RPBE gives a single Mo adatom on Co(0001) with 0.25 ML Ta substituted into the top layer (remark: the added element's arrangement is assumed) a nearest Co neighbor distance in the transition-state geometry of the most favorable hop of 2.10 angstrom, a vertical distance above the clean surface's outermost atom at the saddle of the minimum-barrier hop of 1.54 angstrom, a q$_{Bader}$(TS), lowest-barrier hop of 0.14 e and a magnitude of the Hirshfeld atomic spin population N↑ − N↓ of the adatom at the easiest hop's saddle point of 0.63 μB.